Simulation summary

When the (100) surface of GeSi5 (space group Imm2) (3.9 Å film, hydrogen-capped) is calculated with DFT-PBE, the electron affinity χ is 2.96 eV.
When PbSnS2 (10-10) (space group R-3m) (7.1 Å thick film) is calculated with DFT (LDA), the electron affinity χ is 4.49 eV.
When the (11-20) surface of MgZn3O4 (space group R3m) (4.8 Å film) is calculated with DFT-PBEsol, the electron affinity χ is 3.93 eV.
Measurements on AlAs (zincblende, F-43m) find an electron affinity of 3.5 eV (298 K). When B3 aluminium arsenide (110) (14.1 Å thick film) is calculated with PBE+D3, the electron affinity χ is 4.39 eV.
When yttrium orthoniobate (001) (space group P2/c) (10.5 Å thick film) is calculated with DFT-r2SCAN, the electron affinity χ is 3.61 eV.
When ScAlN2 (11-20) (space group P3m1) (6.7 Å thick film) is calculated with DFT (LDA), the electron affinity χ is 2.46 eV.
When an atomically thin sheet of WSeTe is calculated with DFT-r2SCAN, the electron affinity χ is 3.62 eV.
When La2SSe2 (11-20) (space group P-6m2) (4.6 Å thick film) is calculated with DFT-PBE, the electron affinity χ is 3.46 eV.